With DFT-PBEsol, we obtain for the band of the Si-O stretch of O bonded to Ga and Si (mixed with the Si-O stretch of OH bonded to Si; one mode per cell) at the reacting site after the step O-Si(SiCl3)Cl2* + H2O → O-Si(SiCl3)Cl(OH)* + HCl (earlier: Si2Cl6 binds at O-H and loses Cl as HCl; SiCl3 = trichlorosilyl) on amorphous InGaZnO4 with 6.9 OH per nm² (1.2 nm² cell) (remark: not checked against measurements; one small patch, and a learned potential made the glass; another conformer than in r2SCAN+rVV10; the product may have lower forms) an integrated IR absorption intensity per cell, polarised along the surface normal of 61 km/mol.

Calculations on the band of the torsion of CH3 bonded to C (one mode per cell) at the reacting site after the step O-HfCl3* + tBuOH → O-HfCl2(OtBu)* + HCl (earlier: HfCl4 binds at O-H and loses Cl as HCl) on (101)-oriented alpha-cristobalite SiO2 with 4.9 Q3 Si-OH surface sites per nm² (1.6 nm² cell) with DFT-PBEsol (remark: not checked against measurements; the product may have lower forms) yield an integrated IR absorption intensity per cell, polarised along the surface normal of 0.1 km/mol.

With DFT-PBEsol, we obtain for the band of the symmetric Si-H stretch of SiH2 bonded to two Ge (one mode per cell) at the reacting site before the step SiH2* → SiH* + H* (bridging neighbouring atoms of two dimers in one row (Ge and Ge)) on otherwise clean Si(001)-2×1 (2.4 nm² cell) (remark: not checked against measurements) an integrated IR absorption intensity per cell, polarised along the surface normal of 31 km/mol.

Calculations on the band of the symmetric C-H stretch of CH3 bonded to Si (3 modes per cell) at the reacting site after the step N-H* + SiMe3(NMe2) → N-SiMe3* + HNMe2 on GaN(10-10) fully covered with Ga–NH2 and N–H groups (one adsorbate per top-layer Ga or N) (1.0 nm² cell) with DFT-PBEsol (remark: not checked against measurements; another conformer than in r2SCAN+rVV10; the product may have lower forms) yield an integrated IR absorption intensity per cell, polarised along the surface normal of 6.6 km/mol.

With rev-vdW-DF2, we obtain for the band of the scissor of NH2 bonded to two Ru (2 modes per cell) at the reacting site after the step N2H4 → NH2* + NH2* (N2H4 dissociates at its N-N bond) on pristine Ru(0001) slab (1.0 nm² cell) (remark: not checked against measurements; the product may have lower forms) an integrated IR absorption intensity per cell, polarised along the surface normal of 53 km/mol.

Calculations on the band of the symmetric N-C stretch of CH3 bonded to N (one mode per cell) at the reacting site after the step SiMe3(NMe2) → SiMe3* + NMe2* on pristine Au(111) slab (1.2 nm² cell) with r2SCAN+rVV10 (remark: not checked against measurements; the real surface's full reconstruction is left out; the product may have lower forms) yield an integrated IR absorption intensity per cell, polarised along the surface normal of 14 km/mol.

Calculations on the band of the C-H stretch of CH bonded to two C and Mo (one mode per cell) at the reacting site before the step C5H5* → C5H4* + H* (earlier: Cp is adsorbed alone) on bare Mo(110) (1.1 nm² cell) with rev-vdW-DF2 (remark: not checked against measurements) yield an integrated IR absorption intensity per cell, polarised along the surface normal of 0.0 km/mol.

Calculations on the band of the Si-N stretch of NH2 bonded to Hf and Si (4 modes per cell) at the reacting site after the step N-HfCl3* + N2H4 → N-HfCl2(NHNH2)* + HCl (earlier: HfCl4 binds at N-H and loses Cl as HCl) on β-Si3N4(0001) surface terminated with 6.0 NH2 and 6.0 NH per nm² (1.5 nm² cell) with r2SCAN+rVV10 (remark: not checked against measurements; the product may have lower forms) yield an integrated IR absorption intensity per cell, polarised along the surface normal of 170 km/mol.

Calculations on the band of the umbrella of CH3 bonded to Si (3 modes per cell) at the reacting site before the step Cl* + SiMe3* → SiMe3Cl (earlier: SiMe3Cl dissociates at its bond to Cl) on pristine Ir(111) slab (1.0 nm² cell) with r2SCAN+rVV10 (remark: not checked against measurements) yield an integrated IR absorption intensity per cell, polarised along the surface normal of 3.8 km/mol.

With r2SCAN+rVV10, we obtain for the band of the O-H stretch of hydrogen-bonded OH bonded to two Al and Ru (the higher in wavenumber of 2 such; one mode per cell) at the reacting site after the step O-H* + Ru(EtCp)2 → O-Ru(EtCp)* + EtCpH on hydroxylated α-Al2O3(0001), with 15.3 bridging OH per nm² (1.4 nm² cell) (remark: not checked against measurements; the product may have lower forms) an integrated IR absorption intensity per cell, polarised along the surface normal of 6.9 km/mol.

With r2SCAN+rVV10, we obtain for the band of the bend of GeH bonded to four Ge (2 modes per cell) at the reacting site after the step GeH3* → GeH* + H2(g) (at two bonded surface atoms (Ge-GeH3 and Ge-H)) on otherwise H-covered Ge(110) (1.4 nm² cell) (remark: not checked against measurements; the product may have lower forms) an integrated IR absorption intensity per cell, polarised along the surface normal of 0.6 km/mol.

With rev-vdW-DF2, we obtain for the band of the Hf-O stretch of O bonded to two Hf and Ru (the lower in wavenumber of 2 such; one mode per cell) at the reacting site after the step O-H* + RuCp2 → O-Ru(C5H5)* + CpH on HfO2(-111) (monoclinic, hydroxylated, terminal OH 2.3/nm², bridging OH 2.3/nm²) (1.3 nm² cell) (remark: not checked against measurements; the product may have lower forms; less sure, as it couples to atoms that were held) an integrated IR absorption intensity per cell, polarised along the surface normal of 0.2 km/mol.

Calculations on the band of the bend of SiH bonded to three Ge (2 modes per cell) at the reacting site before the step Si-H* + HfCl4 → Si-HfCl3* + HCl on dimerized 2×1 (100) surface of Si0.5Ge0.5 with one hydrogen atom chemisorbed on each dimer atom (1.2 nm² cell) with rev-vdW-DF2 (remark: not checked against measurements; one random arrangement of the alloy) yield an integrated IR absorption intensity per cell, polarised along the surface normal of 0.3 km/mol.

With rev-vdW-DF2, we obtain for the band of the antisymmetric C-H stretch of CH3 bonded to N (2 modes per cell) at the reacting site after the step SiMe3(NMe2) → SiMe3* + NMe2* on pristine Rh(111) slab (1.0 nm² cell) (remark: not checked against measurements; the product may have lower forms) an integrated IR absorption intensity per cell, polarised along the surface normal of 1.6 km/mol.

Calculations on the band of the bend of OH bonded to Hf and Zr (the higher in wavenumber of 2 such; one mode per cell) at the reacting site after the step O-H* + HfCl4 → O-HfCl3* + HCl on hydroxylated m-ZrO2(-111) with 4.5 bridging OH/nm² (1.3 nm² cell) with rev-vdW-DF2 (remark: not checked against measurements; the product may have lower forms) yield an integrated IR absorption intensity per cell, polarised along the surface normal of 48 km/mol.

With DFT-PBEsol, we obtain for the band of the skeletal bend at CH bonded to two C and two Ta (mixed with the skeletal bend at Ta bonded to two C and 10 Ta; the higher in wavenumber of 2 such; one mode per cell) at the reacting site after the step RuCp2 → Ru(C5H5)* + C5H5* on pristine Ta(110) slab (1.2 nm² cell) (remark: not checked against measurements; the product may have lower forms) an integrated IR absorption intensity per cell, polarised along the surface normal of 0.0 km/mol.

Calculations on the band of the Hf-Cl stretch of Cl bonded to Hf (mixed with the antisymmetric Zn-O stretch of O bonded to Hf and three Zn; one mode per cell) at the reacting site after the step HfCl4 → HfCl3* + Cl* on bare wurtzite-type ZnO(10-10) (1.3 nm² cell) with rev-vdW-DF2 (remark: not checked against measurements; the product may have lower forms; less sure, as it couples to atoms that were held) yield an integrated IR absorption intensity per cell, polarised along the surface normal of 8.5 km/mol.